Simulation summary

compound  symmetry  case  functional  calculated electronic band gap [eV]
orthorhombic Mn7S3Te4  Imm2, orthorhombic  using the Zn7S3Te4 cell parameters  PBEsol  0.00